A neutral Sb vacancy in Sn2InAu2Sb [No. 115] (24-atom cell, chemical potentials of the pure elements) was studied in PBEsol, where its formation energy E_f equals 0.32 eV. Within PBEsol, the rutile VO2(001) surface (4.3 Å thick film) is found to have a magnetic moment per atom of 0.11 μB per atom. Experiment gives Al2O3 (α, R-3c) a band gap of 8.8 eV (300 K). Within PBEsol, Al2O3 [Pnnm] is found to have a calculated direct gap Eg,dir of 3.326 eV. Within PBE0@PBE, the GaBa3N3(0001) surface [No. 176] (11.4 Å thick film) is found to have a calculated VBM–CBM gap of 2.21 eV. AlCu2Ti [No. 99] was studied in EAM (force field) (remark: doubtful: it relaxed to a cell whose proportions differ from the given one's by over 8%; without LO-TO splitting), where its highest-frequency Γ mode without LO–TO splitting equals 263 cm⁻¹. Within LAK, the Cd3SSeTe(100) surface [No. 44] (8.9 Å thick film) is found to have a calculated VBM–CBM gap of 1.59 eV. Within PBE, Ni replacing Ru in B20 RuSi (1 out of 32) is found to have an energy of substitution of 0.46 eV. Experimentally, SiO2 (amorphous) has a mean surface energy of 0.259 J/m² (296 K, surface in air, HF solution calorimetry). The (001) facet of stishovite (SiO2) (8.0 Å thick film) was studied in LDA, where its E_surf equals 3.05 J/m^2. the ordered Si1.5Ge0.5C(100) surface [No. 44] (7.8 Å thick film) was studied in PBEsol, where its electron affinity equals 5.00 eV. the AlGaO3(11-20) surface [No. 160] (7.7 Å thick film) was studied in MACE-MPA-0 (machine-learned potential), where its E_surf equals 1.27 J/m^2. Experimentally, TaC (phase not stated) has a mean surface energy of 1.29 J/m² (1373 K). Within PBE, the rock-salt TaC(001) surface [No. 225] (9.0 Å thick film) is found to have an E_surf of 1.56 J/m^2. Within RPBE, Cl replacing B in MgBC [No. 187] (8.33% Cl doping) is found to have a D(E) averaged from about 0.4 eV below to about 0.4 eV above EF of 0.147 states/eV per atom. Fe replacing Ni in Al3CuNiCo [No. 5] (1 out of 4) was studied in PBEsol, where its length of lattice vector a equals 4.085 Å, its b lattice parameter equals 12.30 Å, its c-axis length equals 2.844 Å, its average distance from the dopant site to its 8 nearest neighbors equals 2.471 Å and its ΔV_atom/V_atom equals -0.237 %. Within MACE-MPA-0 (machine-learned potential), CoCuSi4 [R-3m] is found to have an atomic volume of 13.8 Å^3/atom. Within PBE+D3(BJ), NbMoSe4 [P-6m2] is found to have a length of lattice vector a of 3.364 Å and a c-axis length of 12.29 Å. Within PBEsol, Ga replacing Li (next to 4 Li, 1 Na and 3 Sc) in ScLi6Na [No. 166] (1 out of 24) is found to have a length of lattice vector a of 4.949 Å, a c-axis length of 24.71 Å, an average distance from the dopant site to its 8 nearest neighbors of 2.844 Å and a ΔV_atom/V_atom of -1.559 %. An atomically thin sheet of CdTeMoO6 [No. 113] (1L) was studied in PBE, where its ionisation energy equals 8.34 eV. Neutral H at an interstitial site in L-SbOF (24-atom cell, chemical potentials of the pure elements) was studied in r2SCAN+D3(BJ), where its formation energy E_f equals 1.55 eV. An atomically thin sheet of GeBiSbSe4 was studied in HSE06, where its calculated VBM–CBM gap equals 0.31 eV. ordered SiSe1.5S0.5 [No. 5] was studied in PET-OMat-S (machine-learned potential), where its atomic volume equals 26.7 Å^3/atom. A neutral Sc vacancy in InSc2Y3N6 [No. 10] (24-atom cell, chemical potentials of the pure elements) was studied in PBEsol, where its formation energy E_f equals 9.23 eV. Within RPBE, O substituting for N (site 4 of 8) in Hf5Zr2NbN8 [Pm] (12.5% O) is found to have a D(E) averaged from about 0.4 eV below to about 0.4 eV above EF of 0.308 states/eV per atom. Within PBEsol, the C40 CrSi2(0001) surface (10.5 Å thick film) is found to have an E_surf of 2.14 J/m^2. Within PBEsol, a neutral Sb vacancy in ordered InP0.25As0.5Sb0.25 [No. 65] (32-atom cell, chemical potentials of the pure elements) is found to have a formation energy E_f of -0.17 eV.